Q: What does r²SCAN+rVV10 give for Ge<sub>Sn</sub> in SnB<sub>2</sub>O<sub>3</sub>F<sub>2</sub> in P31m, #157 (1/8 substitution)?
A: The substitution energy E<sub>sub</sub> is 0.81 eV.